First-principles data

| Compound | Symmetry | System | Method | Remark | Result |
|---|---|---|---|---|---|
| amorphous HfO2 with 6.7 OH per nm² | - | C atom (in C4H10AlO; bonded to H, O and 2 C) of the adsorbed product of the step O-H* + AlMe2(OiPr) → O-AlMe(OiPr)* + CH4, coverage 0.84 per nm² | HSE06 ΔSCF on r2SCAN+rVV10 geometries | not checked against measurements; one small patch, and a learned potential made the glass; the product may have lower forms | core-level C 1s binding-energy shift (relative to C bonded to H, O and 2 C in gaseous AlMe2(OiPr)) -0.76 eV |
| bare β-Si3N4(0001) | - | C atom (in C5H5Mg; bonded to H, 2 C and Mg; one of 2 alike) of reacted MgCp2 (split into C5H5Mg (on N and Si) and C5H5 (on Si)), coverage 0.67 per nm² | PBEsol ΔSCF on r2SCAN+rVV10 geometries | not checked against measurements; the surface is metastable, as it has a lower form; other products may be lower | core-level C 1s binding-energy shift (relative to C bonded to H, 2 C and Mg in gaseous MgCp2) 0.20 eV |
| bare Pt(111) | - | C atom (bonded to 3 H and N; one of 6 alike) of intact adsorbed HfCp(NMe2)3, coverage 0.94 per nm² | RPBE ΔSCF on r2SCAN+rVV10 geometries | not checked against measurements | core-level C 1s binding-energy shift (relative to C bonded to 3 H and N in gaseous HfCp(NMe2)3, after adding the adsorbate-free surface's work function) 0.03 eV |
| hydroxylated β-Ga2O3(010), with 5.8 terminal OH and 5.8 bridging OH per nm² | - | C atom (in C9H21O3Ti; bonded to 3 H and C; one of 6 alike) of the adsorbed product of the step O-H* + Ti(OiPr)4 → O-Ti(OiPr)3* + iPrOH, coverage 0.73 per nm² | r2SCAN ΔSCF on r2SCAN+rVV10 geometries | not checked against measurements; the product may have lower forms | core-level C 1s binding-energy shift (relative to C bonded to 3 H and C in gaseous Ti(OiPr)4) -0.30 eV; initial-state part of the C 1s shift (relative to C bonded to 3 H and C in gaseous Ti(OiPr)4) 0.68 eV; final-state (screening) part of the C 1s shift (relative to C bonded to 3 H and C in gaseous Ti(OiPr)4) -0.98 eV |
| dried amorphous SiO2, with strained, exposed Si and 1.4 free OH per nm² | - | C atom (bonded to 2 C and Si) of intact adsorbed SiPh(OMe)3, coverage 0.69 per nm² | r2SCAN ΔSCF on r2SCAN+rVV10 geometries | not checked against measurements; one small patch, and a learned potential made the glass; the surface is metastable, as it has a lower form; at best metastable, as a reacted form is lower | core-level C 1s binding-energy shift (relative to C bonded to 2 C and Si in gaseous SiPh(OMe)3) 0.86 eV; initial-state part of the C 1s shift (relative to C bonded to 2 C and Si in gaseous SiPh(OMe)3) 1.44 eV; final-state (screening) part of the C 1s shift (relative to C bonded to 2 C and Si in gaseous SiPh(OMe)3) -0.58 eV |
| amorphous Al2O3 with 7.2 OH per nm² | - | C atom (bonded to 3 H and N; one of 4 alike) of intact adsorbed W(NtBu)2(NMe2)2, coverage 0.45 per nm² | PBEsol ΔSCF on r2SCAN+rVV10 geometries | not checked against measurements; one small patch, and a learned potential made the glass; the surface is metastable, as it has a lower form; at best metastable, as a reacted form is lower | core-level C 1s binding-energy shift (relative to C bonded to 3 H and N in gaseous W(NtBu)2(NMe2)2) -0.89 eV |
| hydroxylated (1̄11) surface of monoclinic ZrO₂ (2.3 terminal OH/nm², 2.3 bridging OH/nm², 2.3 H₂O/nm²) | - | C atom (in C2H5Zn; bonded to 3 H and C) of the adsorbed product of the step O-H* + ZnEt2 → O-ZnEt* + C2H6, coverage 0.75 per nm² | r2SCAN ΔSCF on r2SCAN+rVV10 geometries | not checked against measurements; the product may have lower forms | core-level C 1s binding-energy shift (relative to C bonded to 3 H and C in gaseous ZnEt2) -0.95 eV; initial-state part of the C 1s shift (relative to C bonded to 3 H and C in gaseous ZnEt2) 0.34 eV; final-state (screening) part of the C 1s shift (relative to C bonded to 3 H and C in gaseous ZnEt2) -1.29 eV |
| amorphous InGaZnO₄ with 6.9 OH groups/nm² | - | C atom (in C4H11O3Si; bonded to 3 H and C; one of 2 alike) of the adsorbed product of the step O-Si(OEt)3* + H2O → O-Si(OH)(OEt)2* + EtOH (earlier: Si(OEt)4 binds at O-H and loses OEt as EtOH), coverage 0.86 per nm² | HSE06 ΔSCF on r2SCAN+rVV10 geometries | not checked against measurements; one small patch, and a learned potential made the glass; the surface is metastable, as it has a lower form; the product may have lower forms | core-level C 1s binding-energy shift (relative to C bonded to 3 H and C in gaseous Si(OEt)4) -1.24 eV |
| bixbyite-phase Y₂O₃ (111) surface after fluorination (3.1 × 10¹⁴ bridging F atoms/cm²) | - | C atom (in CHO2; bonded to H and 2 O) of reacted HCOOH (split into CHO2 (on Y) and H (on O)), coverage 0.52 per nm² | PBEsol ΔSCF on r2SCAN+rVV10 geometries | not checked against measurements; other products may be lower; less sure, as electrons probably drifted into a level that the hole pulls down | core-level C 1s binding-energy shift (relative to C bonded to H and 2 O in gaseous HCOOH) -2.28 eV |
| C | Fd3̄m | substitutional magnesium neighboring substitutional tin, charge -2, atom: C with 2 C at 1.42 Å, 1 Mg at 1.81 Å and 1 Sn at 2.04 Å, 1.7 Å from the defect | HSE06 ΔSCF on r2SCAN geometries | such values missed their lab check; one k-point can split like atoms by about 0.3 eV | core-level C 1s binding-energy shift (relative to the perfect crystal) -7.06 eV |
| Ir(111), with a quarter layer of O in fcc hollows (2×2) | - | C atom (in C3H9AlN; bonded to 3 H and N; one of 3 alike) of reacted AlH3(NMe3) (split into C3H11AlN (on Ir and O) and H (on Ir)), coverage 0.98 per nm² | RPBE ΔSCF on r2SCAN+rVV10 geometries | not checked against measurements; other products may be lower; the hole is probably overscreened in this small cell | core-level C 1s binding-energy shift (relative to C bonded to 3 H and N in gaseous AlH3(NMe3), after adding the adsorbate-free surface's work function) 0.39 eV |
| non-passivated (112̄0) surface of 4H-SiC | - | C atom (bonded to H, N and C, and to C of the surface; one of 2 alike) of intact adsorbed pyridine, coverage 0.93 per nm² | PBEsol ΔSCF on r2SCAN+rVV10 geometries | not checked against measurements | core-level C 1s binding-energy shift (relative to C bonded to H, N and C in gaseous pyridine) -0.35 eV |